{"compound": "crystalline germanium (Fd-3m) with 2.0×10²⁰ cm⁻³ of phosphorus impurities occupying 0.463% of the lattice sites", "system": "regularly spaced neutral dopants, constrained to the pristine r2SCAN cell, no SO coupling, CBM assigned to the L point", "method": "LAK on r2SCAN geometries", "remark": "not checked against measurements", "conduction band energy at the Γ point with respect to the CBM in the pristine host [eV]": 0.032, "Γ-valley energy relative to the conduction band edge (doped minus undoped) [eV]": -0.060, "undoped-host conduction valley offset from the CBM at 0.81 along Γ→X [eV]": 0.301, "Δ(E_valley − E_c), doped minus undoped, for the CB valley at 0.81 of Γ→X [eV]": 0.004}
{"compound": "Zn-doped GaN (P63mc, 2.08% of Ga sites substituted, 9.2×10²⁰ cm⁻³)", "system": "periodic dopant array, charge state q = 0, cell fixed to the undoped r2SCAN lattice, local symmetry 3m", "method": "r2SCAN meta-GGA", "remark": "not checked against measurements", "interatomic distance from Zn averaged over its first nearest neighbors (1NN) [Å]": 2.009, "shortest Zn nearest-neighbor distance [Å]": 2.006, "maximum nearest-neighbor (NN) distance d_max of Zn [Å]": 2.010, "Zn offset from the regular lattice position [Å]": 0.01, "mean radius R_1 of the replaced atom's first coordination shell in the dopant-free host [Å]": 1.948}
{"compound": "dissociation of SiCl₃N(C(CH₃)(NCH₃))(CH₃)* into SiCl₂N(C(CH₃)(NCH₃))(CH₃)* and Cl* on Ni/Si-terminated NiSi(111)", "method": "RPBE//rev-vdW-DF2", "remark": "not checked against measurements; a lower, chelated state may have been missed", "surface reaction energy ΔE, each adsorbate in its own cell [eV]": -1.61}
{"compound": "InGaZnO₄ (amorphous)", "system": "In atom (bonded to 5 O; to 6 O without the defect; 2.34 Å from the defect) at an O vacancy (charge 0; the missing O was bonded to 1 In, 1 Ga and 2 Zn; nearest metals Ga at 1.5 Å, Zn at 1.7 Å, In at 2.3 Å, Zn at 2.6 Å and Zn at 3.3 Å)", "method": "HSE06 on r2SCAN geometries", "remark": "such values missed their lab check, which had only other elements; a learned potential made the glass", "C_Q (e²qQ/h) of ¹¹⁵In [MHz]": 197}
{"compound": "hydrogenated amorphous silicon carbonitride (SiCN:H) with 39% H (modelled as Si36N22C28H54)", "system": "one HF molecule, at one cell's bottleneck, in a ring of 13 Si, 10 C and 3 N atoms, centred 2 Å from the nearest atom of the undisturbed glass, closest contact H to H 1.58 Å, at the transition state", "method": "r2SCAN+rVV10", "remark": "the glass is a bond-switching model; for the intact gas, which may also react with the glass", "QTAIM charge of the molecule [e]": -0.05, "intramolecular bond length [Å]": 0.941, "maximum displacement magnitude among the glass matrix atoms [Å]": 0.51, "deformation energy of the glass [eV]": 0.13}
{"compound": "Ru", "space_group": "P63/mmc", "system": "W on Ru's site at the basal ⟨a⟩ edge dislocation, Burgers vector 1/3⟨11-20⟩, line along ⟨1-100⟩, glide plane (0001), one defect per 9.3 Å of line", "method": "RPBE on PBEsol geometries", "remark": "the same calculation in r2SCAN missed its lab check in other metals", "segregation energy to the dislocation, sign chosen so that positive means attraction [eV]": 0.36}
{"compound": "bare W(110)", "system": "MoO2Cl2 adsorbed on a full inhibitor layer of 3-hexyne (bound by hexyne → C6H9* + ½ H2; 3.4 per nm²), less one molecule per cell,, 1.48 nm² cell, gas at 10 Pa", "method": "transition-state theory on rev-vdW-DF2//r2SCAN+rVV10", "remark": "not checked against measurements; with estimated vibrations", "base-10 logarithm of the equilibrium fractional coverage of the intact adsorbate at 400 °C, without reactions": 0.0}
{"compound": "Cu₂O(100) with 5.6×10¹⁴ cm⁻² bridging OH (copper native oxide model)", "system": "reaction O-H* + MoCl5 → O-MoCl4* + HCl at a full inhibitor layer of bis(dimethylamino)dimethylsilane (bound by SiMe2(NMe2)2 + H* → SiC4H12N* + C2H7N; 1.4 per nm²), less one molecule per cell,, simulation cell cross-section 1.43 nm²", "method": "r2SCAN+rVV10", "q_Bader of the reacting O atom at the transition state [e]": -1.16, "q_Bader of the reacting H atom at the transition state [e]": 0.52, "q_Bader of the reacting Mo atom at the transition state [e]": 1.93, "q_Bader of the reacting Cl atom at the transition state [e]": -0.61}
{"compound": "alpha-quartz SiO2", "space_group": "P3221", "system": "Al on Si's site next to As on Si's site, charge 0, C1 symmetry, local vibrational mode: the only one, mostly of atoms other than the defect's Al, in a phonon gap", "method": "RPBE at r2SCAN's lattice", "remark": "its lab check passed, but had no case like this", "harmonic vibrational frequency [cm-1]": 932}
{"compound": "F on O's site in amorphous Ga2O3", "system": "at an O site originally bonded to Ga at 1.81 Å, Ga at 1.89 Å, Ga at 1.90 Å, Fermi level at the conduction band minimum, against ½F2 and ½O2", "method": "HISS", "remark": "a learned potential made the glass; not checked against measurements; one site in one model", "defect formation energy, q = +1 [eV]": 0.88}
{"compound": "HfSiO4", "space_group": "I41/amd", "system": "Mg on Hf's site", "method": "r2SCAN with HSE06 band edges", "remark": "a further charge may be stable", "most positive thermodynamically stable charge state [e]": 0.00, "lowest value of q among the stable charge states [e]": -2}
{"compound": "non-crystalline In–Ga–Zn oxide with [In]:[Ga]:[Zn] = 5:1:6", "system": "11 O atoms (those within 4 Å of the defect) at an O vacancy (charge 0; the missing O was bonded to 2 In and 2 Zn; nearest metals Zn at 2.1 Å, In at 2.3 Å, Zn at 2.3 Å, In at 2.5 Å and Zn at 2.9 Å)", "method": "r2SCAN meta-GGA", "remark": "not checked against measurements; a learned potential made the glass; it may ionize in a larger cell", "average defect-induced change in the initial-state O 1s binding energy of the same atoms [eV]": 0.30}
{"compound": "reaction of the OH⁻ anion with Ga(OH)₂(H₂O)–AsH₂ (model compound for GaAs) that cleaves the Ga–As linkage in water", "system": "extra explicit H2O: 3, etchant: 1 mol/L, reaction type: hydrolysis", "method": "DLPNO-CCSD(T)/CBS//B3LYP-D4 plus ωB97M-V/SMD solvation", "remark": "this method missed its lab check; includes the metal's uptake of water; the metal may hold too few waters", "ΔG_RC relative to isolated reactants (T = 25 °C) [kJ mol⁻¹]": -46.2, "ΔG‡ of the first step (concerted Ga–O formation and Ga–As cleavage) measured from the separated reactants at 25 °C [kJ mol⁻¹]": 42.4, "Gibbs energy of the intermediate relative to the separated reactants (with the bond broken and no new group other than water on the metal, 25 °C) [kJ/mol]": 27.2, "Gibbs energy ΔG of transition state 2 (transfer of hydrogen) relative to the infinitely separated reactants at 25 °C [kJ mol⁻¹]": 28.1, "product-complex free energy at 25 °C, referenced to the free reactants [kJ mol⁻¹]": -50.4}
{"compound": "CH₃NH₂/Mo(321)", "method": "r2SCAN+rVV10//rev-vdW-DF2", "remark": "the same calculation in rev-vdW-DF2 missed its lab check", "adsorbate binding energy (negative = attractive) [eV]": -1.49, "formation energy referenced to gas-phase CH₄, NH₃ and H₂ [eV]": -0.34}
{"compound": "single W atom on free-standing graphene with a six-atom vacancy (one ring removed) whose 6 edge atoms are substituted by O", "system": "adatom at its adsorption site, supercell with 66 sheet atoms", "method": "r2SCAN+rVV10", "vacuum level on the atom's side minus Fermi level [eV]": 3.78}
{"compound": "gas-phase electron-impact dissociative ionization SbH₂ + e⁻ → H⁺ + SbH + 2e⁻", "method": "B2GP-PLYP-D3(BJ)//ωB97X-D3(BJ)", "remark": "not checked against measurements", "thermodynamic threshold energy at 0 K [eV]": 16.11}
{"compound": "bare RuAl(110) surface", "system": "surface Ru atom (bonded to 6 Al and 4 Ru, and to F of the adsorbate; level with the adsorbate-free surface's top heavy atom) beside intact adsorbed TiF4, surface concentration Γ = 1.00 nm⁻²", "method": "RPBE ΔSCF on r2SCAN+rVV10 geometries", "remark": "its lab check passed, but had no case like this", "Ru 3d5/2 binding energy shift relative to the substrate peak [eV]": 0.02}
{"compound": "TaN", "space_group": "P6̄m2", "system": "suspended (112̄0)-oriented film, 0.44 nm in thickness,, 3-atomic-layer-thick film", "method": "r2SCAN meta-GGA", "remark": "magnetic here, unlike the bulk, perhaps spuriously", "relaxed interlayer spacing d_1,2 (layers numbered from the top) [Å]": 1.374, "relaxed interlayer spacing d_2,3 (layers numbered from the top) [Å]": 1.374}
{"compound": "gaseous bis(ethylcyclopentadienyl)magnesium (Mg(EtCp)2)", "system": "C atom (bonded to H, 2 C and Mg; C-C 1.42 Å, C-Mg 2.31 Å; one of 4 alike), free molecule", "method": "RPBE ΔSCF on r2SCAN+rVV10 geometries", "remark": "its lab check passed, but lacked some of these elements", "C 1s CEBE (vs. vacuum, calibrated to one measured line) [eV]": 289.63, "C 1s XPS peak shift in binding energy, referenced to C with 4 bonded H neighbours in CH₄ vapour [eV]": -1.21}
{"compound": "homogeneous gas reaction in which MoO₂Br₂ and Al(CH₃)₂Cl swap ligands to yield MoO₂BrCl and Al(CH₃)₂Br", "method": "r2SCAN-D4//ωB97X-D3(BJ)", "remark": "not checked against measurements", "H(products) − H(reactants) at 298 K [kJ mol⁻¹]": 5.5}
{"compound": "AlN", "space_group": "P6₃mc", "system": "Y substituting for Al at the I2 intrinsic stacking fault on (0001), q = 0", "method": "HSE06 on r2SCAN geometries", "remark": "not checked against measurements", "ΔE_seg (site adjacent to the fault plane, nearest position, negative = segregation favored) [eV]": 0.062, "ΔE_seg (most favorable site near the fault, negative = segregation favored) [eV]": -0.052}
{"compound": "elementary step SiH₃F* → SiH₂F* + H* on the Si-terminated (011) surface of IrSi (axes b < a < c)", "method": "optB88-vdW//rev-vdW-DF2", "remark": "not checked against measurements", "surface reaction energy ΔE, each adsorbate in its own cell [eV]": -1.40}
{"compound": "the aqueous cleavage of the Si-O bond of Si(OH)3-OSi(OH)3 (a cluster model of SiO2) by water (helped by H3PO4)", "system": "3 further explicit waters, etchant at 1 mol/L, an alternative to the lowest path found, associative path", "method": "r2SCAN-D4/SMD//B3LYP-D4", "remark": "this method missed its lab check", "Gibbs free energy barrier at 25 °C (largest rise from the reactants or any preceding minimum) [kJ mol⁻¹]": 89.2}
{"compound": "bare Cu(111)", "system": "Ti atom (in C6H18N3Ti; bonded to 3 N, and to 3 Cu of the surface) of the adsorbed product of the step Ti(NMe2)4 → Ti(NMe2)3* + NMe2*, coverage 1.14 per nm²", "method": "PBEsol ΔSCF on r2SCAN+rVV10 geometries", "remark": "its lab check passed, but had no case like this; its calibration, in a metal, may not carry over; the product may have lower forms; less sure for a transition metal in a compound", "Ti 2p3/2 core-level binding energy relative to E_F (calibrated against one experimental peak) [eV]": 455.11}